{"compound": "C16H16BrNO4", "space_group": "Cc", "method": "r²SCAN+rVV10", "theoretical smallest valence-to-conduction band separation at the same k-point [eV]": 3.19}